{"compound": "(10-10)-oriented rhombohedral Ag14 Ca2 Pd3 surface", "space_group": "R-3m", "method": "DFT (r2SCAN)", "work function [eV]": 3.91}
{"compound": "monoclinic Ba1 Ga1 N3 Ta1 Y1", "space_group": "P2_1/m", "method": "DFT (PBEsol)", "density [g/cm³]": 7.10, "energy above competing phases [meV/atom]": 44, "states at Fermi level [per eV per atom]": 0.15}